Calculated properties

Crystal & System & Method & Remark & Migration barrier in the easiest direction minus the bulk's [eV] \\
\hline
diffusion of the Al interstitial or interstitialcy along the Σ13 (510)[001] symmetric tilt grain boundary in diamond-cubic Si & defect charge state +1 & HSE06 & not checked against measurements; no finite-size charge correction; not relaxed in its magnetic state & 0.25 \\